First-principles data

Formula & Symmetry & Functional & Result \\
\hline
monoclinic Mg$_6$Mo$_2$O$_9$ & C2/m, monoclinic & r2SCAN+U & mass per unit volume 4.62 g/cm³; decomposition energy (negative if stable) 31 meV/atom \\
triclinic FeScTiO$_5$ & P$\bar{1}$, triclinic & r2SCAN+U & net magnetization 0.00 μB per atom \\